DFT results

DFT (r2SCAN) run on alpha-magnesium pyrovanadate finished: shortest V–O distance = 1.64 Å, shortest Mg–O distance = 2.02 Å
DFT (r2SCAN) run on YbAg₂Si₂ (space group I4/mmm, no. 139) finished: Si–Si nearest-neighbor distance = 2.27 Å, shortest Ag–Si distance = 2.58 Å, shortest Yb–Si distance = 3.16 Å
r2SCAN+U run on Mn2(PO4)F (space group C2/c) finished: shortest P–O distance = 1.54 Å, shortest Mn–F distance = 2.12 Å, shortest Mn–O distance = 2.12 Å
DFT (r2SCAN) run on CuScSnSe2S (space group Cmcm) finished: shortest Cu–S distance = 2.33 Å, shortest Cu–Se distance = 2.42 Å, shortest Sc–S distance = 2.62 Å, shortest Sn–S distance = 2.95 Å